gas-phase oxidative addition of CH3CH2I to RuCl2(CO)2 to form Ru(C2H5)Cl2I(CO)2 by ωB97X-D3(BJ) -> Hirshfeld atomic charge on ruthenium in reactant 1 0.47 e, C–I bond length (reacting bond, second reactant) 2.13 Å, Mayer's bond order for the reacting carbon-iodine bond in the second-listed reactant 1.03, Hirshfeld charge of the reacting C atom in the second reactant -0.08 e
gas-phase oxidative addition Ru(chd)(CO)2 + GeH4 → RuH(GeH3)(chd)(CO)2, chd: 1,3-cyclohexadiene by ωB97X-D3(BJ) -> Hirshfeld atomic charge on ruthenium in reactant 1 0.30 e, Ge–H bond length (reacting bond, second reactant) 1.53 Å, Mayer's bond order for the reacting germanium-hydrogen bond in the second-listed reactant 0.96, Hirshfeld charge of the germanium atom in the second reactant 0.24 e